Relaxed structures from a DFT study of interstitial O near the interface of amorphous Hf0.5Zr0.5O2 on amorphous SiO2

They can include metastable forms and reference structures, such as a clean host or a free molecule. Learned potentials proposed many of the starting structures, and made any amorphous part.

A periodic cell (Hf20O151Si35Zr20, charge -2), relaxed in HSE06:
226
Lattice="11 0 0 0 11 0 0 0 24.4819" pbc="T T T"
O 7.014 3.679 0.098
Si 7.97 2.36 0.227
Hf 8.041 7.367 0.216
Zr 3.332 10.82 0.2
O 1.229 3.282 0.543
O 0.757 8.825 0.58
O 6.99 1.257 0.944
Hf 4.313 7.663 0.9
O 9.302 2.787 1.073
Zr 10.593 4.633 1.208
O 1.673 0.309 1.279
O 6.241 8.013 1.252
O 8.702 5.76 1.402
O 8.98 8.699 1.524
Hf 10.839 10.477 1.469
Zr 7.289 10.099 1.559
O 4.002 0.946 1.834
O 3.506 9.347 1.852
O 9.006 0.185 2.051
Zr 2.242 2.163 2.086
O 0.563 5.941 2.347
O 3.366 6.765 2.425
O 4.138 3.4 2.488
Hf 5.662 1.993 2.664
O 0.164 1.413 2.898
O 7.389 3.009 2.947
O 5.87 10.879 2.93
O 0.211 9.157 3.047
Hf 7.839 5.01 3.135
Hf 9.26 1.939 3.18
O 9.776 4.15 3.227
Hf 1.618 7.647 3.309
O 1.475 3.523 3.384
O 7.584 9.277 3.446
O 5.923 5.551 3.465
Zr 3.735 10.512 3.488
Zr 3.982 5.134 3.627
Zr 9.353 8.36 3.63
O 2.577 1.102 3.921
O 8.304 6.684 4.163
Zr 0.308 5.043 4.41
O 2.792 8.818 4.442
O 8.287 0.684 4.506
O 5.434 1.76 4.618
O 2.184 6.017 4.581
O 10.976 7.156 4.588
Hf 1.16 2.092 5.016
Zr 6.71 10.275 4.958
O 10.015 2.471 5.218
O 4.723 10.264 5.166
O 3.906 3.97 5.289
O 7.513 4.478 5.325
O 4.478 6.396 5.485
O 6.18 8.292 5.466
O 9.386 9.093 5.542
O 0.324 0.292 5.616
Zr 6.545 6.337 5.679
O 1.302 3.969 5.818
O 10.08 5.296 6.076
Hf 4.2 8.464 6.144
Zr 9.287 0.413 6.277
Hf 4.539 2.303 6.31
Zr 8.86 3.694 6.536
O 2.498 1.76 6.594
Hf 2.815 5.282 6.571
Zr 10.025 7.337 6.569
O 7.42 10.735 6.801
O 8.033 6.941 6.935
O 3.046 9.911 7.038
Zr 1.154 10.283 7.095
O 0.774 8.298 7.211
O 8.54 1.89 7.423
O 5.015 0.707 7.476
O 6.007 3.021 7.528
O 3.279 7.102 7.515
O 3.487 3.845 7.933
O 1.249 5.609 7.87
O 5.126 8.938 7.915
O 10.267 10.549 7.909
O 5.832 5.943 7.957
O 0.155 3.019 8.119
Zr 6.816 1.104 8.44
O 8.736 4.473 8.373
Zr 1.992 2.39 8.576
O 9.946 6.878 8.607
O 1.767 0.345 8.748
Hf 7.829 6.327 8.888
Hf 1.722 7.391 8.899
Hf 3.894 10.596 8.856
Zr 10.709 4.696 9.13
Hf 5.257 4.027 9.201
Hf 4.87 7.562 9.302
O 3.138 8.779 9.515
O 3.763 1.717 9.559
O 6.938 7.936 9.64
O 8.255 10.996 9.597
O 5.784 10.832 9.736
O 0.451 8.722 9.947
Zr 10.209 10.421 9.916
O 6.552 2.66 10.031
O 3.399 6.245 10.047
O 6.552 5.205 10.177
O 0.839 6.043 10.286
O 1.433 3.554 10.394
O 9.036 5.876 10.611
O 9.808 3.527 10.746
Zr 7.152 9.693 10.763
O 10.963 0.845 10.966
O 4.048 3.874 11.038
Zr 10.34 7.35 11.017
O 9.146 9.014 10.997
Hf 7.892 3.997 11.226
O 5.104 8.568 11.212
O 3.746 10.81 11.442
Hf 4.1 1.848 11.549
Hf 2.492 5.207 11.473
Hf 0.195 2.581 11.823
Si 4.171 9.458 12.201
O 7.361 10.876 12.321
O 0.873 6.993 12.421
O 2.305 1.973 12.465
O 8.014 2.473 12.518
O 7.601 5.324 12.703
O 5.541 1.727 12.855
O 2.893 8.769 12.951
Si 7.09 1.276 13.065
O 0.721 4.257 13.104
O 7.215 7.99 13.101
O 3.389 5.851 13.164
O 9.593 7.182 13.212
Si 8.037 6.631 13.47
O 5.173 9.734 13.484
O 0.148 1.825 13.737
Si 0.155 7.169 13.831
Si 1.68 1.419 13.89
O 1.807 10.846 14.033
Si 6.143 8.639 14.156
Si 2.102 9.306 14.257
O 9.421 4.126 14.542
Si 4.243 6.054 14.494
O 5.253 7.338 14.538
O 0.685 8.545 14.482
Si 0.041 4.416 14.58
O 7.393 0.995 14.654
O 5.039 4.654 14.768
O 0.24 6.009 14.916
O 2.611 2.117 14.997
O 7.912 6.255 15.045
O 7.04 9.405 15.289
Si 8.364 4.785 15.584
O 2.986 9.184 15.607
Si 7.588 10.877 15.773
O 0.577 3.725 15.939
O 3.394 6.275 15.887
Si 5.479 3.904 16.13
O 7.102 3.869 16.052
O 4.813 2.432 16.32
O 9.116 10.903 16.368
Si 3.272 1.958 16.453
O 9.268 5.076 16.878
O 3.031 0.456 16.955
O 0.216 1.354 17.029
Si 3.234 9.875 17.036
O 6.75 0.259 17.103
Si 0.791 2.866 17.273
Si 4.093 6.156 17.343
O 4.861 4.726 17.402
O 2.398 2.844 17.496
O 4.734 9.727 17.54
Si 9.877 0.636 17.596
O 5.277 7.221 17.599
O 2.334 9.109 18.137
Si 6.064 10.302 18.181
Si 8.959 5.647 18.332
O 7.629 6.502 18.334
O 9.038 1.829 18.354
O 2.995 6.503 18.482
O 6.931 8.99 18.578
O 0.092 3.387 18.653
Si 6.425 7.458 18.698
O 10.192 6.568 18.769
O 10.247 10.577 18.769
Si 2.578 7.91 19.201
Si 9.63 3.032 19.284
O 8.715 4.353 19.256
O 5.847 0.167 19.522
O 1.212 7.682 19.969
Si 10.682 7.267 20.126
O 5.935 7.106 20.202
O 3.692 8.376 20.294
Si 9.792 10.21 20.284
O 9.841 8.61 20.446
O 8.279 10.697 20.526
Si 6.866 0.432 20.741
O 7.081 2.014 20.912
O 9.6 2.647 20.866
Si 4.737 7.528 21.21
O 10.496 6.184 21.31
O 10.758 10.937 21.358
Si 8.249 2.735 21.774
O 3.925 6.248 21.761
O 7.763 4.229 22.124
O 6.19 10.87 22.079
O 5.398 8.413 22.407
O 0.955 1.904 22.698
Si 0.364 0.378 22.791
O 5.19 4.242 22.812
O 1.028 7.543 22.797
O 2.583 4.137 22.867
Si 10.677 6.604 22.868
Si 3.865 5.161 22.981
O 1.662 10.32 23.039
Si 6.125 9.677 23.14
O 8.424 1.957 23.189
Si 6.688 4.62 23.287
O 9.439 7.473 23.342
Si 1.963 2.823 23.601
O 6.824 6.151 23.668
Si 1.55 8.753 23.693
O 10.819 5.349 23.867
O 7.508 9.335 23.895
O 3.146 8.679 23.966
O 10.438 0.117 24.053
O 3.118 1.811 24.113
O 3.916 5.985 24.354
O 5.259 10.225 24.4

A periodic cell (Hf20O151Si35Zr20, charge +1, net moment 1 μB), relaxed in HSE06:
226
Lattice="11 0 0 0 11 0 0 0 24.4819" pbc="T T T"
O 7.036 3.672 0.079
Hf 8.016 7.361 0.145
Si 8.018 2.376 0.172
Zr 3.277 10.762 0.238
O 0.746 8.671 0.476
O 1.157 3.29 0.572
O 7.071 1.253 0.93
Hf 4.321 7.604 0.901
O 9.324 2.807 1.068
Zr 10.597 4.691 1.161
O 6.238 8.033 1.229
O 1.58 0.244 1.345
Hf 10.799 10.273 1.282
O 8.697 5.816 1.433
O 9.04 8.711 1.442
Zr 7.322 10.112 1.505
O 3.981 0.902 1.87
O 3.461 9.292 1.873
O 9.11 0.166 2.033
Zr 2.232 2.141 2.077
O 0.606 5.945 2.357
O 4.222 3.378 2.491
O 3.428 6.722 2.489
Hf 5.695 1.963 2.646
O 5.895 10.844 2.91
O 0.257 1.653 3.035
O 7.411 3.007 2.961
O 0.244 9.097 2.983
Hf 9.305 1.947 3.109
Hf 7.866 4.991 3.142
O 9.818 4.171 3.235
Hf 1.681 7.638 3.301
O 1.714 3.62 3.443
O 7.608 9.207 3.368
Zr 9.395 8.317 3.524
Zr 3.729 10.492 3.497
O 5.942 5.528 3.576
Zr 3.961 5.047 3.651
O 2.615 1.093 3.962
O 8.351 6.67 4.233
O 8.284 0.654 4.439
Zr 0.377 5.049 4.395
O 2.792 8.807 4.484
O 5.436 1.726 4.616
O 10.985 7.159 4.576
O 2.225 6.029 4.657
Zr 6.741 10.2 4.861
Hf 1.171 2.099 4.995
O 4.755 10.216 5.166
O 10.022 2.44 5.252
O 7.588 4.453 5.35
O 3.961 3.97 5.393
O 6.228 8.281 5.508
O 9.375 9.092 5.458
O 0.341 0.263 5.647
Zr 6.589 6.336 5.616
O 4.518 6.385 5.646
O 1.316 3.954 5.878
O 10.168 5.315 6.098
Zr 9.312 0.459 6.151
Hf 4.186 8.436 6.153
Hf 4.477 2.218 6.268
Zr 9.941 7.351 6.442
Zr 8.94 3.72 6.536
O 2.483 1.684 6.608
Hf 2.825 5.272 6.65
O 7.446 10.635 6.778
O 8.126 6.818 7.088
O 2.965 9.858 7.057
O 8.403 1.893 7.232
Zr 1.077 10.238 7.159
O 0.521 8.271 7.364
O 4.925 0.599 7.476
O 3.063 7.17 7.52
O 5.938 2.811 7.684
O 6.194 5.81 7.735
O 3.393 3.706 7.964
O 1.234 5.567 8.031
O 5.022 8.829 7.972
O 10.162 10.683 7.953
Zr 6.82 0.882 8.225
O 0.145 2.913 8.25
O 4.975 5.62 8.442
O 8.864 4.34 8.493
Zr 1.98 2.308 8.572
O 1.772 0.28 8.789
Hf 3.868 10.525 8.841
Hf 1.609 7.403 8.986
Hf 7.808 6.133 9.093
O 9.771 6.705 9.15
Zr 10.808 4.642 9.211
Hf 5.06 3.626 9.299
Hf 4.638 7.527 9.427
O 3.008 8.823 9.575
O 5.979 10.533 9.614
O 8.394 1.063 9.748
O 3.712 1.785 9.665
O 6.681 7.618 9.805
Zr 10.084 10.685 9.931
O 6.821 4.53 10.041
O 0.333 8.877 10.033
O 3.133 6.371 10.241
O 6.007 2.213 10.449
O 1.526 3.659 10.511
O 0.674 6.121 10.457
Hf 7.999 2.881 10.624
O 8.909 9.206 10.741
O 9.883 3.687 10.918
O 10.989 0.952 11.047
Zr 6.898 9.414 10.978
Zr 10.288 7.541 11.062
O 3.837 3.918 11.246
O 4.933 8.461 11.345
O 8.528 6.383 11.472
O 3.894 10.786 11.485
Hf 4.226 1.748 11.698
Hf 2.208 5.468 11.781
Hf 0.328 2.665 11.934
Si 4.108 9.437 12.345
O 7.199 10.868 12.25
O 2.351 1.904 12.549
O 7.982 2.375 12.493
O 0.835 7.066 12.548
O 7.128 8.079 12.912
Si 8.2 6.844 12.978
O 2.775 8.886 13.044
Si 7.067 1.202 13.153
O 5.519 1.69 13.154
O 0.859 4.376 13.185
O 3.38 6.03 13.298
O 9.608 7.62 13.375
O 5.158 9.675 13.587
O 0.235 2.029 13.863
Si 1.726 1.458 14.014
Si 0.125 7.289 13.979
O 7.749 5.771 14.059
Si 6.195 8.601 14.199
O 1.643 10.888 14.189
Si 2.075 9.386 14.422
O 7.596 0.868 14.638
Si 4.285 6.081 14.615
O 5.416 7.267 14.612
O 9.528 4.03 14.651
Si 0.111 4.426 14.675
O 0.724 8.564 14.718
O 4.957 4.61 14.782
O 0.131 6.041 14.949
O 2.729 2.075 15.088
O 7.229 9.297 15.227
Si 8.279 4.829 15.292
O 3.083 9.261 15.657
Si 7.784 10.759 15.771
O 7.125 3.859 15.873
O 0.716 3.824 16.036
O 3.518 6.357 16.027
Si 5.52 3.865 16.114
O 4.945 2.371 16.349
O 9.315 10.793 16.314
Si 3.409 1.921 16.545
O 8.751 5.807 16.491
O 0.373 1.348 16.962
O 6.908 0.131 17.062
O 3.193 0.442 17.105
Si 3.36 9.857 17.127
Si 0.941 2.849 17.307
O 4.96 4.671 17.413
Si 10.069 0.558 17.537
O 2.539 2.844 17.548
Si 4.277 6.145 17.452
O 4.876 9.612 17.533
O 5.556 7.104 17.651
Si 8.931 5.736 18.097
O 2.444 9.081 18.192
Si 6.193 10.235 18.175
O 9.177 1.691 18.298
O 8.79 4.211 18.566
O 3.234 6.521 18.62
O 10.294 6.451 18.569
O 7.064 8.958 18.648
O 0.216 3.309 18.676
O 10.433 10.493 18.696
O 7.781 6.487 18.882
Si 6.534 7.449 18.882
Si 9.679 3.005 19.112
Si 2.633 7.89 19.274
O 5.94 0.16 19.461
O 1.217 7.555 19.877
Si 10.677 7.169 19.968
Si 9.883 10.143 20.183
O 5.854 7.199 20.316
O 9.863 8.536 20.294
O 8.398 10.717 20.44
O 3.594 8.425 20.477
Si 6.961 0.4 20.685
O 9.533 2.856 20.722
O 7.106 1.983 20.894
O 10.44 6.136 21.201
Si 4.665 7.555 21.333
O 10.857 10.859 21.271
Si 8.241 2.796 21.701
O 3.881 6.246 21.854
O 6.278 10.789 22
O 7.681 4.26 22.068
O 5.356 8.393 22.551
Si 0.39 0.319 22.715
O 0.949 1.859 22.704
Si 10.633 6.598 22.746
O 1 7.526 22.66
O 2.54 4.101 22.907
O 5.141 4.199 22.853
Si 3.821 5.121 23.029
O 1.696 10.282 23.045
O 8.505 2.04 23.13
Si 6.106 9.705 23.146
O 9.387 7.458 23.244
Si 6.644 4.601 23.273
Si 1.902 2.803 23.637
Si 1.572 8.673 23.601
O 6.776 6.128 23.693
O 10.785 5.388 23.822
O 10.411 0.016 23.933
O 7.49 9.367 23.926
O 3.146 8.615 23.977
O 3.018 1.808 24.27
O 3.879 5.914 24.428
O 5.228 10.336 24.361

A periodic cell (Hf20O151Si35Zr20, charge -1, net moment 1 μB), relaxed in HSE06:
226
Lattice="11 0 0 0 11 0 0 0 24.4819" pbc="T T T"
O 7.067 3.655 0.133
Si 8.031 2.331 0.221
Hf 8.06 7.362 0.157
Zr 3.276 10.733 0.265
O 1.221 3.264 0.548
O 0.78 8.658 0.463
O 7.057 1.203 0.929
Hf 4.349 7.602 0.924
O 9.363 2.769 1.059
Zr 10.636 4.656 1.153
O 1.557 0.252 1.324
O 8.748 5.731 1.287
O 6.278 8.011 1.268
Hf 10.796 10.243 1.264
O 9.051 8.706 1.466
Zr 7.352 10.088 1.556
O 3.978 0.85 1.869
O 3.44 9.261 1.894
O 9.153 0.191 2.03
Zr 2.268 2.144 2.09
O 0.594 5.958 2.326
O 4.224 3.302 2.412
O 3.405 6.7 2.45
Hf 5.712 1.916 2.619
O 7.446 2.929 2.897
O 5.895 10.826 2.905
Hf 7.822 4.929 2.96
O 0.267 9.124 2.984
O 0.319 1.746 3.067
Hf 9.35 1.948 3.165
O 9.81 4.176 3.188
O 5.887 5.471 3.344
Hf 1.709 7.657 3.304
O 1.832 3.712 3.37
O 7.699 9.337 3.438
Zr 3.733 10.479 3.535
Zr 3.874 4.964 3.576
Zr 9.437 8.359 3.623
O 8.268 6.686 3.919
O 2.651 1.117 3.978
Zr 0.333 5.095 4.361
O 8.383 0.688 4.496
O 2.824 8.814 4.497
O 5.544 1.726 4.601
O 2.233 6.052 4.615
O 0.019 7.167 4.572
Zr 6.761 10.345 4.935
Hf 1.192 2.138 5.019
O 7.503 4.481 5.158
O 4.754 10.294 5.195
O 9.998 2.521 5.273
O 3.929 3.978 5.34
Zr 6.61 6.428 5.289
O 6.235 8.38 5.41
O 0.344 0.346 5.625
O 4.606 6.401 5.593
O 9.381 8.982 5.566
O 1.28 4.006 5.802
O 10.053 5.342 5.992
Hf 4.275 8.472 6.208
Zr 9.313 0.569 6.321
Hf 4.563 2.25 6.251
Zr 8.801 3.804 6.457
O 2.532 1.786 6.621
Hf 2.783 5.318 6.587
Zr 10.027 7.342 6.609
O 7.461 10.811 6.789
O 7.902 6.729 6.856
O 3.073 9.914 7.059
Zr 1.182 10.323 7.102
O 0.75 8.36 7.235
O 8.487 2.013 7.426
O 5.027 0.696 7.484
O 3.25 7.105 7.543
O 5.901 3.029 7.562
O 1.115 5.707 7.809
O 10.312 10.675 7.928
O 3.375 3.932 8.023
O 5.144 8.881 7.982
O 0.189 2.995 8.127
O 8.764 4.532 8.346
O 5.6 5.851 8.382
Zr 6.815 1.129 8.451
Zr 2.014 2.406 8.607
O 9.756 7.133 8.629
O 1.852 0.369 8.782
Hf 7.81 6.37 8.871
Hf 1.699 7.412 8.928
Hf 3.913 10.617 8.87
Zr 10.691 4.624 9.147
Hf 5.089 3.902 9.3
Hf 4.794 7.601 9.48
O 3.116 8.839 9.541
O 8.253 0.014 9.596
O 3.857 1.848 9.613
O 6.902 7.933 9.705
O 5.788 10.839 9.739
Zr 10.201 10.432 9.926
O 0.438 8.735 9.979
O 6.576 2.678 10.058
O 6.446 5.237 10.143
O 0.731 6.045 10.243
O 3.246 6.354 10.168
O 1.376 3.562 10.422
O 8.994 5.849 10.565
O 9.761 3.488 10.74
Zr 7.144 9.72 10.784
O 10.954 0.83 11.004
Zr 10.268 7.359 10.989
O 9.125 9.048 11.024
O 3.963 3.924 11.154
Hf 7.861 3.977 11.21
O 5.075 8.617 11.299
O 3.755 10.869 11.483
Hf 2.349 5.278 11.587
Hf 4.031 1.898 11.655
Hf 0.153 2.571 11.848
Si 4.146 9.526 12.277
O 7.301 10.923 12.324
O 0.854 6.961 12.392
O 2.218 1.943 12.512
O 7.989 2.503 12.537
O 7.525 5.358 12.633
O 5.508 1.792 12.907
O 2.839 8.851 12.976
Si 7.054 1.313 13.094
O 0.735 4.284 13.076
O 7.186 8.015 13.112
O 3.324 5.918 13.226
O 9.563 7.154 13.162
Si 7.992 6.635 13.44
O 5.146 9.774 13.561
O 0.084 1.925 13.801
Si 0.122 7.145 13.804
Si 1.594 1.427 13.955
O 1.615 10.851 14.085
Si 6.13 8.661 14.193
Si 2.019 9.332 14.287
O 9.408 4.121 14.497
Si 4.213 6.087 14.539
O 0.631 8.516 14.466
Si 0.029 4.396 14.563
O 5.237 7.362 14.574
O 7.371 1.016 14.668
O 4.999 4.675 14.772
O 0.207 5.993 14.89
O 2.598 2.074 15.023
O 7.891 6.234 15.006
O 7.063 9.419 15.299
Si 8.348 4.766 15.549
O 2.921 9.228 15.62
Si 7.616 10.892 15.774
O 0.58 3.738 15.928
O 3.376 6.294 15.935
O 7.084 3.852 16.001
Si 5.465 3.906 16.118
O 4.806 2.431 16.311
O 9.164 10.938 16.3
Si 3.272 1.955 16.482
O 9.243 5.046 16.848
O 3.032 0.469 17.028
O 0.247 1.372 17.023
Si 3.257 9.885 17.049
O 6.835 0.26 17.139
Si 0.802 2.89 17.272
O 4.878 4.725 17.405
Si 4.081 6.141 17.384
O 4.792 9.754 17.442
O 2.408 2.881 17.495
Si 9.901 0.645 17.56
O 5.234 7.235 17.655
O 2.418 9.088 18.168
Si 6.095 10.293 18.173
O 9.065 1.827 18.337
Si 8.936 5.629 18.299
O 7.595 6.47 18.299
O 2.984 6.45 18.532
O 0.097 3.411 18.645
O 6.933 8.97 18.594
O 10.165 6.57 18.708
Si 6.42 7.442 18.717
O 10.238 10.546 18.703
O 8.712 4.345 19.242
Si 2.588 7.875 19.226
Si 9.639 3.033 19.271
O 5.858 0.146 19.52
O 1.181 7.691 19.924
Si 10.656 7.259 20.068
O 5.958 7.082 20.228
Si 9.808 10.196 20.226
O 3.682 8.315 20.35
O 9.812 8.596 20.405
O 8.316 10.72 20.521
Si 6.883 0.42 20.734
O 7.09 2.004 20.918
O 9.615 2.64 20.853
O 10.465 6.163 21.243
Si 4.759 7.483 21.241
O 10.853 10.903 21.247
Si 8.271 2.716 21.766
O 3.973 6.19 21.804
O 7.792 4.208 22.144
O 6.209 10.849 22.071
O 5.419 8.383 22.429
Si 0.418 0.307 22.701
O 1.002 1.837 22.695
O 1.077 7.479 22.67
Si 10.701 6.573 22.793
O 2.624 4.069 22.895
O 5.224 4.173 22.858
Si 3.901 5.098 23.015
O 1.713 10.249 23.008
Si 6.108 9.675 23.145
O 8.461 1.937 23.181
Si 6.718 4.582 23.308
O 9.481 7.455 23.308
Si 1.97 2.772 23.627
Si 1.615 8.652 23.596
O 6.83 6.122 23.674
O 10.872 5.329 23.8
O 7.498 9.339 23.907
O 10.43 10.987 23.903
O 3.184 8.593 23.971
O 3.082 1.76 24.23
O 3.95 5.921 24.393
O 5.213 10.222 24.384

A periodic cell (Hf20O151Si35Zr20, charge +2), relaxed in HSE06:
226
Lattice="11 0 0 0 11 0 0 0 24.4819" pbc="T T T"
O 7.031 3.656 0.086
Hf 8 7.353 0.115
Si 8.019 2.363 0.153
Zr 3.264 10.74 0.21
O 0.733 8.644 0.461
O 1.138 3.283 0.561
O 7.075 1.237 0.915
Hf 4.316 7.586 0.874
O 9.325 2.795 1.051
Zr 10.584 4.687 1.134
O 6.231 8.036 1.22
O 1.572 0.219 1.341
Hf 10.792 10.246 1.258
O 8.686 5.809 1.409
O 9.03 8.691 1.432
Zr 7.321 10.094 1.488
O 3.978 0.879 1.84
O 3.455 9.27 1.85
O 9.113 0.152 2.024
Zr 2.234 2.123 2.037
O 4.215 3.353 2.445
O 0.592 5.924 2.358
O 3.408 6.707 2.472
Hf 5.698 1.941 2.584
O 7.405 2.997 2.933
O 5.891 10.831 2.885
O 0.258 1.665 3.025
O 0.234 9.068 2.973
Hf 9.3 1.94 3.079
Hf 7.833 4.984 3.094
O 9.793 4.169 3.226
Hf 1.67 7.613 3.288
O 1.74 3.618 3.438
O 7.613 9.206 3.368
O 5.907 5.522 3.539
Zr 9.386 8.291 3.502
Zr 3.719 10.47 3.463
Zr 3.927 5.012 3.595
O 2.618 1.079 3.921
O 8.32 6.651 4.21
O 8.287 0.655 4.431
Zr 0.358 5.021 4.386
O 2.784 8.784 4.473
O 5.479 1.718 4.576
O 10.961 7.123 4.575
O 2.206 6.003 4.652
Zr 6.731 10.209 4.836
Hf 1.183 2.086 4.949
O 4.745 10.216 5.139
O 10.025 2.441 5.24
O 7.512 4.436 5.315
O 3.978 3.976 5.365
O 6.215 8.286 5.492
O 9.398 9.079 5.452
Zr 6.553 6.338 5.577
O 4.494 6.396 5.645
O 0.366 0.264 5.659
O 1.31 3.917 5.896
Zr 9.335 0.441 6.123
O 10.148 5.277 6.107
Hf 4.18 8.441 6.136
Hf 4.542 2.228 6.209
Zr 9.921 7.338 6.428
O 2.556 1.677 6.533
Zr 8.871 3.709 6.467
Hf 2.825 5.277 6.618
O 7.47 10.613 6.76
O 2.968 9.865 7.026
O 8.094 6.799 7.052
O 8.445 1.874 7.224
Zr 1.067 10.182 7.152
O 4.967 0.614 7.442
O 0.514 8.23 7.365
O 3.066 7.162 7.539
O 6.003 2.813 7.679
O 6.155 5.807 7.738
O 3.454 3.717 7.923
O 1.24 5.56 8.035
O 5.02 8.841 7.97
O 10.171 10.687 7.963
Zr 6.864 0.848 8.197
Zr 2.088 2.254 8.448
O 8.858 4.346 8.435
O 0.274 2.899 8.528
O 4.969 5.639 8.515
O 1.793 0.256 8.748
Hf 3.89 10.522 8.799
Hf 1.614 7.392 9.002
Zr 10.736 4.708 9.131
Hf 7.769 6.159 9.061
O 9.733 6.742 9.119
Hf 5.107 3.609 9.246
Hf 4.629 7.552 9.442
O 3.748 1.759 9.618
O 2.999 8.844 9.558
O 5.998 10.555 9.609
O 8.394 1.102 9.762
O 6.676 7.646 9.802
Zr 10.099 10.706 9.942
O 6.862 4.532 10.012
O 0.329 8.866 10.03
O 3.107 6.425 10.314
O 5.976 2.309 10.547
O 0.624 6.067 10.473
Hf 8.044 2.909 10.648
O 2.003 3.657 10.738
O 8.907 9.233 10.749
O 10.009 3.678 10.892
Zr 10.254 7.549 11.049
Zr 6.891 9.438 11.001
O 0 0.948 11.094
O 3.378 3.819 11.219
O 4.92 8.482 11.355
O 8.509 6.391 11.465
O 3.917 10.802 11.499
Hf 4.216 1.747 11.7
Hf 2.181 5.63 11.914
Hf 0.412 2.635 12.001
O 7.179 10.902 12.255
Si 4.104 9.455 12.37
O 7.988 2.403 12.507
O 2.34 1.827 12.606
O 0.804 7.125 12.565
O 7.101 8.078 12.918
Si 8.172 6.841 12.975
O 2.742 8.947 13.048
Si 7.054 1.237 13.166
O 5.501 1.719 13.164
O 0.88 4.397 13.219
O 3.396 6.128 13.384
O 9.575 7.628 13.376
O 5.152 9.674 13.611
O 0.23 2.04 13.887
O 7.737 5.748 14.039
Si 0.079 7.323 14.003
Si 1.718 1.444 14.091
Si 6.208 8.622 14.232
O 1.581 10.89 14.3
Si 2.054 9.393 14.456
O 7.59 0.903 14.644
O 9.538 4.043 14.672
Si 0.114 4.453 14.71
Si 4.308 6.124 14.705
O 5.454 7.293 14.704
O 0.698 8.579 14.744
O 4.95 4.637 14.825
O 0.119 6.068 14.959
O 2.732 2.088 15.127
O 7.272 9.332 15.214
Si 8.271 4.835 15.296
O 3.086 9.242 15.66
Si 7.833 10.79 15.765
O 7.127 3.859 15.878
O 0.737 3.852 16.059
Si 5.526 3.872 16.147
O 3.523 6.371 16.104
O 9.378 10.831 16.261
O 4.955 2.374 16.371
O 8.727 5.841 16.476
Si 3.423 1.92 16.584
O 0.409 1.373 16.967
O 7.01 0.143 17.092
O 3.2 0.434 17.12
Si 3.411 9.851 17.118
Si 0.965 2.873 17.334
O 4.957 9.646 17.41
Si 10.098 0.576 17.52
O 4.986 4.673 17.456
Si 4.27 6.13 17.532
O 2.562 2.857 17.581
O 5.514 7.125 17.744
Si 8.929 5.755 18.082
O 2.547 9.059 18.208
Si 6.232 10.241 18.156
O 9.201 1.706 18.275
O 8.808 4.223 18.527
O 10.293 6.479 18.54
O 0.23 3.325 18.697
O 3.212 6.471 18.696
O 7.069 8.959 18.674
O 10.433 10.494 18.673
O 7.777 6.479 18.889
Si 6.543 7.455 18.933
Si 9.683 3.018 19.099
Si 2.648 7.877 19.308
O 5.921 0.161 19.434
Si 10.666 7.192 19.945
O 1.197 7.619 19.865
Si 9.868 10.15 20.158
O 9.829 8.543 20.276
O 5.898 7.209 20.384
O 8.391 10.745 20.409
O 3.604 8.402 20.518
Si 6.94 0.396 20.663
O 9.503 2.865 20.704
O 7.069 1.977 20.901
O 10.435 6.141 21.166
O 10.843 10.852 21.254
Si 4.676 7.534 21.37
Si 8.216 2.792 21.686
O 3.891 6.215 21.863
O 6.264 10.742 21.962
O 7.658 4.253 22.071
O 0.99 7.51 22.641
O 5.345 8.36 22.612
Si 0.373 0.305 22.699
O 0.927 1.845 22.694
Si 10.621 6.586 22.715
O 2.52 4.085 22.895
O 5.123 4.16 22.876
Si 3.808 5.091 23.033
O 1.68 10.268 23.035
O 8.498 2.032 23.113
Si 6.099 9.697 23.141
O 9.371 7.44 23.219
Si 6.624 4.581 23.278
Si 1.877 2.791 23.622
Si 1.558 8.655 23.583
O 6.745 6.107 23.707
O 10.771 5.377 23.798
O 7.488 9.368 23.919
O 10.397 10.998 23.921
O 3.132 8.601 23.963
O 2.987 1.798 24.272
O 5.221 10.348 24.346
O 3.855 5.886 24.433
